First-principles data

We ran BEEF-vdW on rev-vdW-DF2 geometries on an ordered monolayer of the phosphonic acid C12H27O3P (R-PO(OH)2 → RPO3H* + ½ H2, R = dodecyl) on pristine Ni(111) (4.81 molecules per nm², 1 per cell) (remark: not checked against measurements; uncertain by about 0.2 μB) and found that its spin moment of the ferromagnetic slab after coating minus that before is 0.2 μB per molecule. When an ordered monolayer of the thiol C12H26S (R-SH → RS* + ½ H2, R = dodecyl) on pristine Co(0001) (3.81 molecules per nm², 1 per cell) is calculated with optB88-vdW on rev-vdW-DF2 geometries (remark: not checked against measurements; uncertain by about 0.2 μB), the spin moment of the ferromagnetic slab after coating minus that before is -0.5 μB per molecule.